## a shorted capacitor of polar (Pca21) Hf0.5Zr0.5O2 (001) between Mo(110) electrodes, 8 cation planes thick, ordered alloy, bcc Mo strained to fit the film, abrupt single-domain model, polarization counted from cubic fluorite, with Zr in place of all the outermost cations at its top interface, polarized away from the top interface, at the interface that the polarization points toward
r2SCAN+rVV10 results
remark: not checked against measurements; the film reconstructed here
surface density of contacts between the film's O and the electrode's Mo: 11.4 per nm²
minimum distance between O in the film and Mo in the electrode: 2.10 Å
mean contact distance d(O_film–Mo_electrode): 2.17 Å
surface density of contacts between the film's Hf and the electrode's Mo: 13.9 per nm²
minimum distance between Hf in the film and Mo in the electrode: 2.79 Å
mean contact distance d(Hf_film–Mo_electrode): 3.28 Å